Calculated properties

DD-RSH-CAM gives Ir on Hf's site in HfSiO4 (I41/amd) (remark: this charge state isn't settled) a distance from the Ir atom to its nearest neighbour, O (charge +3) of 1.91 Å, a displacement of the Ir atom from the lattice site (charge +3) of 0.24 Å, a distance from the Ir atom to its nearest neighbour, O (charge +2) of 1.94 Å, a displacement of the Ir atom from the lattice site (charge +2) of 0.36 Å, a distance from the Ir atom to its nearest neighbour, O (charge +1) of 1.99 Å and a displacement of the Ir atom from the lattice site (charge +1) of 0.23 Å.